Calculated properties

| Compound | Space group | System | Theory | Remark | Result |
|---|---|---|---|---|---|
| 3C-SiC | F-43m | Cd on C's site | HSE06 hybrid DFT | - | transition level above valence band (+4/+3) 0.61 eV; transition level below conduction band (+4/+3) 1.62 eV |
| γ-indium monoselenide | - | point defect Cu_i | r²SCAN+rVV10 with HSE06 band edges + a hydrogenic model with r²SCAN's band mass | a lower state may be missing; less sure for a partly filled d or f shell | transition level above valence band (+1/0) 1.14 eV; transition level below conduction band (+1/0) 0.02 eV |